First-principles data

- CuSe$_6$Y$_3$ (P$\bar{1}$): DFT-LDA (remark: doubtful: it includes the strain energy of another functional's geometry) ΔH$_f$ -1.3 eV/atom
- AlAs$_4$In$_6$N$_3$ (R3m): mBEEF ΔH$_f$ 0.2 eV/atom
- Hf2NbAl (Cmcm): PET-OMat-S (machine-learned potential) ΔH$_f$ -0.2 eV/atom
- ReV2S2Se4 (P3m1): rev-vdW-DF2 ΔH$_f$ -0.6 eV/atom